DFT results

Calculations on P42/nmc ZrO2(100) on Cmcm Ca3VN3(100), fit 2 with r2SCAN+rVV10 with HSE06 band edges yield a valence band discontinuity ΔE<sub>v</sub> (positive if higher in ZrO<sub>2</sub>) of -3.58 eV and a conduction band discontinuity ΔE<sub>c</sub> (positive if higher in ZrO<sub>2</sub>) of 0.205 eV.
With r2SCAN+rVV10, we obtain for Na(110) (Im-3m) on a Li<sub>2</sub>CN<sub>2</sub>(101) (I4/mmm) substrate a shortest interatomic distance across the interface of 2.64 Å and an interface dipole Δ of 1.14 eV.
With r2SCAN+rVV10, we obtain for NiB(010) (Cmcm) on a CaNb<sub>2</sub>O<sub>4</sub>(100) (Pbcm) substrate (remark: this method failed a lab check: work of separation) a W<sub>sep</sub> of 1.65 J/m^2.
Calculations on Sn<sub>2</sub>Ba<sub>3</sub>O<sub>7</sub> (I4/mmm, No. 139) with HSE06 yield an n-type Fermi surface complexity factor N<sub>v</sub>*K* from HSE06 of 1, a m<sub>e</sub>* (HSE06, lightest direction) of 0.32 m_e, a largest principal electron effective mass (HSE06) of 0.59 m_e, a HSE06 minimum direct CB1–CB2 splitting near the CBM of 1.88 eV, an assured HSE06 conduction-band complexity factor of 1 and an assured HSE06 electron DOS effective mass of 0.38 m_e.
With r2SCAN+rVV10 with HSE06 band edges, we obtain for CaMg<sub>2</sub>Bi<sub>2</sub>(0001) (P-3m1) covered by InGaAs<sub>2</sub>(100) (P-4m2) [zincblende (110)] a valence band discontinuity ΔE<sub>v</sub> (positive if higher in InGaAs<sub>2</sub>) of -0.732 eV and a conduction band discontinuity ΔE<sub>c</sub> (positive if higher in InGaAs<sub>2</sub>) of -0.743 eV.
Calculations on the Ni(100) (Fm-3m)/NiCl<sub>2</sub>(0001) (R-3m) contact with r2SCAN+rVV10 with HSE06 band edges (remark: this method failed a lab check: a barrier's change between two metals on one substrate) yield an n-type SBH of 1.19 eV and a p-type SBH of 3.04 eV.
Calculations on Im-3m Fe(110) on Pnnm OsSb2(010) with r2SCAN+rVV10 yield a shortest interatomic distance across the interface of 2.45 Å and an interface dipole Δ of 0.358 eV.
Calculations on the Al<sub>x</sub>Ga<sub>1−x</sub>N (x = 0.375)–In<sub>0.0625</sub>Al<sub>0.0625</sub>Ga<sub>0.875</sub>N heterointerface, coherently strained to (0001)-oriented GaN with HSE06 + spin-orbit coupling yield a conduction band discontinuity ΔE<sub>c</sub> (positive if higher in In<sub>0.0625</sub>Al<sub>0.0625</sub>Ga<sub>0.875</sub>N) of -0.530 eV, a calculated band gap of Al<sub>0.375</sub>Ga<sub>0.625</sub>N of 3.88 eV and a calculated band gap of In<sub>0.0625</sub>Al<sub>0.0625</sub>Ga<sub>0.875</sub>N of 3.07 eV.
With r2SCAN+rVV10 with HSE06 band edges, we obtain for Fm-3m Cu(111) on P63/mmc LaSeF(0001) (remark: this method failed a lab check: a barrier's change between two metals on one substrate) an n-type SBH of 0.00874 eV and a p-type SBH of 2.44 eV.
With r2SCAN+rVV10, we obtain for P63/mmc WS2(0001) on Pmc21 AlInN2(010) [wurtzite (10-10)] a W<sub>sep</sub> of 0.649 J/m^2, a shortest interatomic distance across the interface of 2.83 Å and an interface dipole Δ of -0.321 eV.
With r2SCAN+rVV10 with HSE06 band edges, we obtain for a vertical LaOCl/WS<sub>2</sub> heterostructure of monolayers (remark: this method failed a lab check: barrier for holes) a valence band discontinuity ΔE<sub>v</sub> (positive if higher in WS<sub>2</sub>) of 2.21 eV.
With r2SCAN+rVV10, we obtain for TaN(100) (Fm-3m) on a ZrO<sub>2</sub>(100) (Pca2<sub>1</sub>) substrate (remark: this method failed a lab check: work of separation) a W<sub>sep</sub> of 2.55 J/m^2.